Simulation summary

Task: estimate the HSE06 result for Nb$_3$KO$_8$ (space group P2$_1$/m, monoclinic).
Answer: net magnetic moment 0.00 μB per atom

Task: estimate the r2SCAN result for 1H-CaAlSi (space group P-6m2).
Answer: net magnetic moment 0.00 μB per atom

Task: estimate the PBEsol result for Ta$_4$ZrHf$_2$N$_8$ (space group P2/m, monoclinic).
Answer: net magnetic moment 0.00 μB per atom

Task: estimate the r2SCANh result for CuMg22InMo8N32 (space group Cm).
Answer: net magnetic moment 0.00 μB per atom